First-principles data

surface-fluorinated monoclinic HfO2(-111) (F areal density 18.3 nm⁻²), one impact of a neutral 75 eV Ar atom, incident along the normal, aimed at a point 0.1 Å from the middle of the widest gap between the top atoms, on a line that passes 1.73 Å from F 1.0 Å above the top and 1.85 Å from F 0.3 Å above the top, slab at 0 K, depths below the host's highest atom, negative above it / r2SCAN molecular dynamics (remark: one trajectory, not a mean) / net potential-energy increase ΔEp after 25.5 fs 10.95 eV / net potential-energy increase ΔEp after 36.9 fs 16.86 eV / net potential-energy increase ΔEp after 44.3 fs 21.07 eV / net potential-energy increase ΔEp after 51.9 fs 24.39 eV / net potential-energy increase ΔEp after 65.8 fs 28.58 eV / net potential-energy increase ΔEp after 107.9 fs 32.15 eV
rearranged form of amorphous SiO2 with free OH, then modified (added HF: 0.7 per nm²), recoil ejection of F from the surface, kick along the outward normal to the F atom, which has 1 F-Si bond to the surface and is outermost, 1.45 nm² cell at 0 K, one trajectory after a recoil of 8.694 eV / r2SCAN molecular dynamics (remark: a learned potential made the glass) / net potential-energy increase ΔEp after 5.97 fs 1.86 eV / net potential-energy increase ΔEp after 13.03 fs 3.97 eV / net potential-energy increase ΔEp after 21.64 fs 5.49 eV / net potential-energy increase ΔEp after 30.64 fs 6.20 eV / net potential-energy increase ΔEp after 42.64 fs 6.55 eV / net potential-energy increase ΔEp after 54.64 fs 6.82 eV
rearranged a-Si3N4 slab with NH2 and NH species, one impact of a neutral 35 eV Ar atom, incidence angle 0° from the normal, aiming point displaced 0.1 Å from the centre of the widest gap between the outermost atoms, closest approach of the incident line 1.87 Å to H 2.1 Å down and 0.54 Å to N 3.1 Å down from the top, substrate temperature 0 K, depths taken below the uppermost host atom, with negative values above it / r2SCAN molecular dynamics (remark: the total energy wasn't well conserved; one trajectory, not a mean; a learned potential made the glass) / net potential-energy increase ΔEp after 293.9 fs 11.08 eV / net potential-energy increase ΔEp after 349.9 fs 9.33 eV
initially bare Al(111), then modified (added Cl: 3.6 per nm²), recoil ejection of AlCl from the surface, kick along the outward normal to the group fragment of 1 Al and 1 Cl as a whole with ligands that it shared with its neighbours, which has 8 Al-Al and 1 Cl-Al bonds to the surface and whose Al lies 3.55 Å below the highest atom, 0.83 nm² cell at 0 K, one trajectory after a recoil of 4.001 eV / r2SCAN molecular dynamics / net potential-energy increase ΔEp after 15.56 fs 0.31 eV / net potential-energy increase ΔEp after 31.5 fs 0.86 eV / net potential-energy increase ΔEp after 47.99 fs 1.38 eV / net potential-energy increase ΔEp after 69.96 fs 2.09 eV / net potential-energy increase ΔEp after 93.29 fs 2.54 eV / net potential-energy increase ΔEp after 124.46 fs 2.84 eV
Si0.5Ge0.5(100)-(2×1) with one H per dimer atom and 3.3 Cl per nm² substituted for H, recoil ejection of SiCl from the surface, one run with SiCl recoiling as a unit at an initial 8.046 eV along the outward normal, bound to the surface by 3 Si–Ge bonds, its Si starting 1.93 Å below the uppermost atom, 1.22 nm² supercell at 0 K / r2SCAN molecular dynamics / net potential-energy increase ΔEp after 126.7 fs 6.27 eV / net potential-energy increase ΔEp after 161.9 fs 6.41 eV / net potential-energy increase ΔEp after 205.9 fs 6.63 eV
Si(100)-(2×1) with Cl-saturated dimers (1 Cl on each dimer Si), one impact of a neutral 5 eV F atom, impinging normally, impact parameters 1.91 Å (Si, 1.2 Å below the top) and 0.14 Å (Si, 2.5 Å below the top), slab 0 K, depth below the host's uppermost atom, negative if above / r2SCAN molecular dynamics (remark: the total energy wasn't well conserved; one trajectory, not a mean) / net potential-energy increase ΔEp after 1.2 fs -0.46 eV / net potential-energy increase ΔEp after 9.7 fs -0.47 eV / net potential-energy increase ΔEp after 18.1 fs -0.46 eV / net potential-energy increase ΔEp after 26.6 fs -0.50 eV / net potential-energy increase ΔEp after 34.9 fs -0.78 eV / net potential-energy increase ΔEp after 42.9 fs -1.54 eV